Calculated properties

Calculations on a surface Zr atom (bonded to 6 O; 1.3 Å below the adsorbate-free surface's top heavy atom) beside the adsorbed product of the step O-H* + GaMe3 → O-GaMe2* + CH4 on OH-terminated m-ZrO2(-111) (4.5 bridging OH nm⁻²) (adsorption density 0.75 nm⁻²) with r2SCAN ΔSCF on r2SCAN+rVV10 geometries (remark: its lab check passed, but had no case like this; the product may have lower forms; less sure for a transition metal in a compound) yield a core-level Zr 3d5/2 binding-energy shift (relative to the substrate's own line) of 0.38 eV, an initial-state part of the Zr 3d5/2 shift (relative to the substrate's own line) of 0.31 eV and a final-state (screening) part of the Zr 3d5/2 shift (relative to the substrate's own line) of 0.07 eV.

With PBEsol ΔSCF on r2SCAN+rVV10 geometries, we obtain for a Zr atom (in C8H26N4Zr; bonded to 4 N, and to O of the surface) of reacted Zr(NMe2)4 (turned into C8H26N4Zr (with H2 from the slab, on O)) on hydroxyl-terminated monoclinic HfO2 (-111) (terminal OH: 2.3 nm⁻², bridging OH: 2.3 nm⁻², H2O: 2.3 nm⁻²) (adsorption density 0.76 nm⁻²) (remark: not checked against measurements; other products may be lower; less sure for a transition metal in a compound) a core-level Zr 3d5/2 binding-energy shift (relative to Zr bonded to 4 N in gaseous Zr(NMe2)4) of 1.12 eV.

With HSE06 ΔSCF on r2SCAN+rVV10 geometries, we obtain for a Zr atom (in C6H18N3Zr; bonded to 3 N, and to 2 O of the surface) of the adsorbed product of the step O-H* + Zr(NMe2)4 → O-Zr(NMe2)3* + HNMe2 on hydroxylated wurtzite ZnO(10-10), with 3.0 terminal OH, 3.0 bridging OH and 3.0 H2O per nm² (coverage 0.75 per nm²) (remark: not checked against measurements; the product may have lower forms; less sure for a transition metal in a compound) a core-level Zr 3d5/2 binding-energy shift (relative to Zr bonded to 4 N in gaseous Zr(NMe2)4) of -0.08 eV.